According to r²SCAN-D4//ωB97X-D3(BJ), the gas-phase dissociative electron attachment e⁻ + NiCl2(thf) → NiCl(thf)⁻ (as loosely held pieces) + Cl (thf: tetrahydrofuran) (remark: not checked against measurements; a ground state's spin is unsure) has a thermochemical onset at 0 K of 3.30 eV. According to r²SCAN-D4//ωB97X-D3(BJ), the reaction Ir(OH)3(g) + e⁻ → Ir(OH)2⁺(g) + OH(g) + 2e⁻ (remark: not checked against measurements; includes a large, rough spin-orbit shift) has a thermochemical onset at 0 K of 11.89 eV. According to r²SCAN-D4//ωB97X-D3(BJ), Br atom elimination from AsFBr upon gas-phase electron capture to leave the AsF⁻ anion (remark: not checked against measurements) has a thermochemical onset at 0 K of 1.90 eV. At the B2GP-PLYP-D3(BJ)//ωB97X-D3(BJ) level, O atom elimination from WO2F upon gas-phase electron capture to leave the WOF⁻ anion (remark: not checked against measurements; a ground state's spin is unsure) shows a thermochemical onset at 0 K of 5.52 eV. According to B2GP-PLYP-D3(BJ)//ωB97X-D3(BJ), the gas-phase dissociative electron attachment e⁻ + SbO2F → SbOF⁻ + O (remark: not checked against measurements) has a thermochemical onset at 0 K of 0.46 eV. According to B2GP-PLYP-D3(BJ)//ωB97X-D3(BJ), the gas-phase dissociative ionization e⁻ + Te(NMe2)2 → Te(NMe2)⁺ + NMe2 + 2 e⁻ (remark: not checked against measurements) has a thermochemical onset at 0 K of 9.15 eV. According to r²SCAN-D4//ωB97X-D3(BJ), the gas-phase ion-pair formation e⁻ + Co(CO)(NO)(NCMe) → Co(CO)(NO)⁻ + MeCN⁺ + e⁻ (NCMe: acetonitrile) (remark: not checked against measurements) has a thermochemical onset at 0 K of 11.53 eV. At the CCSD(T)//ωB97X-D3(BJ) level, the gas-phase dissociative ionization e⁻ + dmbd → CH3C(CH2)C(CH2)2⁺ + H + 2 e⁻ (parent molecule: 2,3-dimethyl-1,3-butadiene) shows a thermochemical onset at 0 K of 11.63 eV.